Computed values

| Crystal | Case | Method | Remark | Activation barrier (from the adsorbed state) [eV] | Transition-state energy (relative to the separated reactants) [eV] | Reverse barrier (largest rise from a minimum to a saddle) [eV] |
|---|---|---|---|---|---|---|
| (101) surface of α-cristobalite SiO2 with 4.9 Q³ silanols per nm² | reaction O-AlMeCl* + H2O → O-AlMe(OH)* + HCl (co-reactant's ligand exchange; following O-H* + AlMe2Cl → O-AlMeCl* + CH4; the grafted Al is bonded to one O and one OH of the surface), calculated in a cell of 1.63 square nanometers | RPBE//r2SCAN+rVV10 | r2SCAN+rVV10 missed its lab check on barriers; a higher saddle may lie on the way | 1.43 | 0.61 | 0.56 |